{"compound": "zinc-blende GaN", "space_group": "F-43m, no. 216", "system": "Fe_Ga", "method": "r2SCAN with HSE06 band edges", "ZPL of the conduction-band-to-defect transition (initial charge state +1) [eV]": 2.34, "reorganization energy for electron capture by the q = +1 defect [eV]": 0.37, "average vibrational quantum for electron capture by a centre of charge +1 [meV]": 73, "lower bound on the Huang–Rhys factor S for electron capture in charge state +1": 5.1, "classical barrier for electron capture by multiphonon emission at a center of charge +1 [eV]": 2.59, "PL peak position for radiative electron capture by the +1 charge state [eV]": 1.97}
{"compound": "AgCuCdSiTe4", "space_group": "I-4, no. 82", "system": "P_Si", "method": "r2SCAN+rVV10 with HSE06 band edges", "ZPL of the conduction-band-to-defect transition (initial charge state +1) [eV]": 0.58, "reorganization energy for electron capture by the q = +1 defect [eV]": 0.14, "average vibrational quantum for electron capture by a centre of charge +1 [meV]": 17, "lower bound on the Huang–Rhys factor S for electron capture in charge state +1": 8.7, "classical barrier for electron capture by multiphonon emission at a center of charge +1 [eV]": 0.33, "PL peak position for radiative electron capture by the +1 charge state [eV]": 0.44}
{"compound": "Sn2P2Se6", "space_group": "P21/c, no. 14", "system": "O_Se, site 4e at 0.1 0.19 0.94", "method": "r2SCAN+rVV10 with HSE06 band edges", "no-phonon line energy for hole trapping by the defect in charge state -2 [eV]": 0.94, "lattice reorganization energy λ (h⁺ capture, initial q = -2) [eV]": 0.62, "⟨ħω⟩ (h⁺ capture, initial q = -2) [meV]": 23, "lower bound to the Huang-Rhys S factor for hole capture at a centre in charge state -2": 27.7, "classical barrier for nonradiative hole capture in charge state -2 [eV]": 0.04}
{"compound": "Cd4BeS5", "space_group": "I-4, no. 82", "system": "Vac_Be", "method": "r2SCAN with HSE06 band edges", "remark": "further charges may be stable", "ZPL of the conduction-band-to-defect transition (initial charge state -1) [eV]": 1.32, "reorganization energy for electron capture by the q = -1 defect [eV]": 0.50, "average vibrational quantum for electron capture by a centre of charge -1 [meV]": 18, "lower bound on the Huang–Rhys factor S for electron capture in charge state -1": 27.5, "classical barrier for electron capture by multiphonon emission at a center of charge -1 [eV]": 0.34, "PL peak position for radiative electron capture by the -1 charge state [eV]": 0.82}